- a parallel bilayer of MoSe2 on WSe2 in AbA CaC stacking, sites lettered from the bottom, anions in capitals, strained to a common lattice: HSE06-D3(BJ) on r2SCAN+rVV10 geometries (remark: not checked against measurements; sensitive to the layer spacing, which this method didn't relax) relative energy with respect to AbA BcB stacking 1.62 meV per unit cell